We ran a learned potential, on a structure that the potential relaxed and DFT didn't on Mg2Ga2C5N10 (P1) and found that its volume by a learned potential, on a structure that it relaxed and DFT didn't is 13.13 Å³ per atom, its formation energy by a learned potential, on a structure that it relaxed and DFT didn't is -0.237 eV per atom and its energy above rivals by a learned potential, on a structure that it relaxed and DFT didn't is 202 meV per atom. When Heusler ScPd2Sn (Fm-3m) is calculated with DFT (PBEsol), the bulk modulus is 143 GPa. When CsRbBi2 (P21) is calculated with DFT (r2SCAN), the density is 5.32 g/cm³, the energy above competing phases is 4 meV/atom and the cohesive energy is 2.01 eV/atom. We ran PBEsol+DMFT at 600 K with U = 10 eV and no U on the anions on Fe3WO6 (P1) (u: 10.0, double counting: following, bands: pbesol, kelvin: 600, wavelength: 633) and found that its paramagnet's gap in DMFT's optics is 1.8 eV, its reflectance at 633 nm by DMFT is 19 %, its absorption coefficient at 633 nm by DMFT is 2.4 per μm, its photon energy at which an insulator's absorption reaches 5 per μm by DMFT is 2.2 eV and its solar absorptance of an insulator's 200 nm film by DMFT is 31 %. We ran DFT (r2SCAN) on V3GaC2 (P63/mmc, No. 194) and found that its volume is 10.8 Å³/atom. We ran DFT (r2SCAN) on YTc2Si (Cmcm, No. 63) (spin-orbit: if heavy) and found that its logarithmic mean energy of the phonons that couple in r2SCAN, with any correction for spin-orbit coupling is 20.2 meV, its London penetration depth without defects in r2SCAN, with any correction for spin-orbit coupling is 76 nm, its coherence length without defects in r2SCAN, with any correction for spin-orbit coupling is 1005 nm, its product of λ and the phonons' mean square energy in r2SCAN, with any correction for spin-orbit coupling is 223 meV² and its thermodynamic critical field at 0 K is 3 mT. We ran an optimally tuned hybrid (PBE-based, with a spin-orbit correction) on diindium pentatelluride(I) (Cc, No. 9) and found that its calculated excess of the least direct gap over the band gap, by the optimally tuned hybrid is 0.20 eV. We ran DFT (r2SCAN) on Co4Mn19Se14 (P-4m2, No. 115) and found that its shear modulus is 22 GPa and its Young's modulus is 58 GPa.